Simulation summary

We ran PET-OMat-S (machine-learned potential) on In4Ga2P5As (P3m1) and found that its V/N is 25.1 Å³/atom. When K5PS (P4/mmm, tetragonal) is calculated with r2SCAN meta-GGA, the V/N is 32.1 Å³/atom. When Au2CdPbS2Se2 (Fmm2) is calculated with AM05, the V/N is 26.6 Å³/atom. We ran HISS+SOC on Lu2AsBi (R-3m, rhombohedral) and found that its V/N is 26.1 Å³/atom.